First-principles data

At the r²SCAN ΔSCF level, the nearest metal to an H on metal at an O vacancy holding one H (charge -1; with two electrons trapped on metals) in amorphous indium zinc oxide with an atomic In:Zn ratio of 1:2 (remark: not checked against measurements; a learned potential made the glass; without the cell's charged background, about 0.2 eV higher per unit of positive charge; most sites may ionize in a larger cell; some sites include a lasting rearrangement of the glass; most sites are probably less stable than at charge +1) shows a Zn 2p ⟨ΔEb⟩ over 23 Zn sites (zero at the mean Zn binding energy of the film without defects) of 0.13 eV, a Zn 2p XPS binding-energy shift from the element's average in the defect-free film (lowest of 23 sites occupied by Zn) of -0.33 eV, a XPS binding-energy shift of Zn 2p from the zinc average in the defect-free film (highest value among 23 sites where the probed atom is Zn) of 0.45 eV, a site-averaged zinc 2p core-electron binding energy shift (ΔCEBE) for the 17 sites bonded to 3 oxygen and 1 hydrogen atoms, relative to the zinc mean in the defect-free film of 0.20 eV and a site-averaged zinc 2p core-electron binding energy shift (ΔCEBE) for the 6 sites bonded to 4 oxygen and 1 hydrogen atoms, relative to the zinc mean in the defect-free film of -0.04 eV. At the r²SCAN ΔSCF level, a Zn atom (neighbours O at 1.84, 1.87 and 1.92 Å; nearest metal Zn at 2.98 Å; 2.12 Å from the defect) at an O vacancy (charge +2; the missing O was bonded to 4 Zn; nearest metals Zn at 1.9 Å, Zn at 2.1 Å, Zn at 2.4 Å, Zn at 3.0 Å and Zn at 3.3 Å) in amorphous Ga-Zn oxide (Ga:Zn = 1:2) (remark: not checked against measurements; a learned potential made the glass; without the cell's charged background, about 0.2 eV higher per unit of positive charge) shows a Zn 2p chemical shift in binding energy, referenced to the average of all Zn sites in the defect-free film of 0.84 eV. At the HSE06 ΔSCF level, a Zn atom (bonded to 3 O at 1.90 to 2.04 Å and 1 N at 2.01 Å; bonded to the added N; 1.3 Å into the amorphous In3GaZn2O8 from the interface) at an O vacancy with added NH (charge +2; 0.4 Å into the amorphous In3GaZn2O8 from the interface) in a stack of amorphous HfO2/amorphous In3GaZn2O8 heterostructure (remark: atoms' shifts narrowly missed their lab check; one small model of the interface; includes a wider rearrangement of the stack; the passivant doesn't stay bonded at the defect; a lower structure may be missing) shows a Zn 2p binding energy shift with respect to the same atom without the defect of 0.26 eV. According to HSE06 ΔSCF on r²SCAN geometries, a Zn atom (with a share of the trapped electrons; neighbours O at 2.00, 2.08 and 2.18 Å; nearest metal Zn at 2.53 Å; 1.83 Å from the defect) at an O vacancy holding one H (charge -1; as H on metal; the missing O was bonded to 4 Zn; nearest metals Zn at 1.7 Å, Zn at 1.8 Å, Zn at 1.9 Å, Zn at 2.1 Å and Zn at 3.2 Å) in amorphous indium zinc oxide with an atomic In:Zn ratio of 1:5 (remark: not checked against measurements; a learned potential made the glass; it may ionize in a larger cell; metals trap two of the electrons, and in HSE06 such forms are almost never as stable as charge +1; without the cell's charged background, about 0.2 eV higher per unit of positive charge) has a Zn 2p chemical shift in binding energy, referenced to the average of all Zn sites in the defect-free film of -0.44 eV.